Calculated properties

Compound, System, Functional, Remark, "net GPC (W, 100 °C) [atoms/nm²]"
"thermal ALD of tungsten films on W(110) from WF6, with HCOOH as the second reactant", "doses: 10 Pa for 2 s then 100 Pa for 10 s, with 5 s purges", a mean-field microkinetic model on rev-vdW-DF2 (worse than guessing on published processes), "this model missed its lab check; saturation is unsure, as dense layers rebuild the surface; no growth of W; that may be false, as this functional puts deposition too far uphill", 0.00